Q: What does LDA give for selenium (space group Pbam, No. 55) (remark: doubtful)?
A: The average vF is 12.04 10⁵ m/s.

Task: estimate the optB88-vdW result for FeIr3 (space group Pm-3m) (remark: not the ground state; doubtful).
Answer: average vF 2.889 10⁵ m/s

Task: estimate the r²SCAN result for L12 hafnium trialuminide (remark: doubtful).
Answer: average vF 8.004 10⁵ m/s

Task: estimate the LDA (VWN) result for Be₂BiCl (space group P3m1, No. 156) (remark: doubtful).
Answer: average vF 3.677 10⁵ m/s